Simulation summary

formula & case & functional & remark & nuclear quadrupole coupling constant C_Q of ¹⁷O [MHz] \\
\hline
amorphous InGaZnO$_4$ generated with a cooling rate of 270 K/ps & O atom (bonded to 1 In, 1 Ga and 1 Zn at 1.81 to 2.14 Å), defect-free, quenched sample 6 & LAK on r2SCAN geometries & such values missed their lab check; a learned potential made the glass & -3.78 \\